Computed values

formula; case; method; shortest bond length Mg-O [Å]; longest bond length Mg-O [Å]; bond length Mg-N (to the adsorbate) [Å]
bare MgO(100); "surface Mg atom (bonded to 5 O, and to N of the adsorbate; 0.1 Å above the adsorbate-free surface's top heavy atom) beside intact adsorbed HNMe2, coverage 0.71 per nm²"; r2SCAN+rVV10; 2.11; 2.21; 2.28